Calculated properties

Within r2SCAN+U with independent particles and HSE06's gap, at 589 nm, ferrous oxide (FeO) (No. 71) (gap: HSE06, wavelength: 589, thickness: 500) is found to have a refractive index n at 589 nm (below the direct band gap) of 2.26 and a refractive-index anisotropy Δn at 589 nm (when below the direct energy gap) of 0.063. Within r2SCAN with independent particles and HSE06's gap, at 589 nm, Cs5GeO3(NH)(NH2) (No. 12) (gap: HSE06, wavelength: 589, thickness: 500) is found to have a refractive index n at 589 nm (below the direct band gap) of 1.79 and a refractive-index anisotropy Δn at 589 nm (when below the direct energy gap) of 0.050. Within r2SCAN with independent particles and HSE06's gap, at 589 nm, CaBe(CO3)2 (C2221) (gap: HSE06, wavelength: 589, thickness: 500) is found to have a refractive index n at 589 nm (below the direct band gap) of 1.53 and a refractive-index anisotropy Δn at 589 nm (when below the direct energy gap) of 0.084.